{"compound": "MgCd7Ga", "space_group": "Fmm2", "method": "WC", "remark": "doubtful: it includes the strain energy of another functional's geometry", "formation energy referenced to the I4/mmm phases of MgCd8 and MgGa8 [meV atom⁻¹]": 11.26}